wurtzite GaN, N vacancy adjacent to substitutional In on the Ga site by HSE06 (remark: shallow levels aren't counted) → highest stable charge 3 e, lowest stable charge 0 e
C-type Sc₂O₃, O vacancy by HSE06 (remark: shallow levels aren't counted) → highest stable charge 2 e, lowest stable charge -1 e
anatase (TiO₂), H interstitial adjacent to substitutional Al on the Ti site by HSE06 (remark: shallow levels aren't counted) → highest stable charge 1 e, lowest stable charge 0 e
wurtzite AlN, substitutional Ti on the Al site adjacent to substitutional Be on the Al site by HSE06 (remark: shallow levels aren't counted) → highest stable charge 1 e, lowest stable charge -2 e
monoclinic HfO₂, Hf vacancy by HSE06 (remark: v_Hf(+1) can rearrange into a lower defect; the host may rearrange around v_Hf(+1); a lower state of v_Hf(+1) may be missing; shallow levels aren't counted) → highest stable charge 1 e
hexagonal La₂O₃, substitutional F on the O site by HSE06 (remark: shallow levels aren't counted) → highest stable charge 1 e, lowest stable charge -1 e
alpha-Al₂O₃ (space group No. 167), substitutional Zr on the Al site adjacent to substitutional Si on the Al site by HSE06 (remark: shallow levels aren't counted) → highest stable charge 2 e
wurtzite ZnO, substitutional Sn on the Zn site adjacent to substitutional Ga on the Zn site by HSE06 (remark: shallow levels aren't counted) → highest stable charge 3 e, lowest stable charge 1 e
tungstenite (WS₂) (space group No. 194), W vacancy adjacent to substitutional Re on the W site by HSE06 (remark: shallow levels aren't counted) → highest stable charge 0 e
rutile SnO₂ (space group No. 136), O vacancy adjacent to substitutional Sb on the Sn site by HSE06 (remark: shallow levels aren't counted) → highest stable charge 3 e, lowest stable charge 1 e
monoclinic ZrO2 (space group P21/c), Ti on Zr's site next to a vacancy of Zr by HSE06 (remark: the host may rearrange around Ti_Zr–v_Zr(0); Ti_Zr–v_Zr can rearrange into a lower defect; shallow levels aren't counted) → highest stable charge 0 e
4H-SiC, H interstitial adjacent to substitutional O on the C site by HSE06 (remark: shallow levels aren't counted) → highest stable charge 3 e, lowest stable charge -1 e